Task: estimate the rev-vdW-DF2 result for a 4-atom Co cluster on CH3-terminated Si(111), with one CH3 per top-layer Si atom (lowest-energy structure found, unreacted with the surface) (remark: the same calculation in r2SCAN+rVV10 missed its lab check; may include a change of the surface itself; an atom lies within the surface; rests on an intact structure that is metastable against reacting with the surface; the flat form isn't level).
Answer: E_form per atom (vs. bulk metal) 1.62 eV, cohesive energy per atom of the adsorbed cluster, including its bonding to the surface, vs. free atoms (positive = bound) 3.55 eV and dissociation energy into adsorbed 2-atom and 2-atom clusters -1.16 eV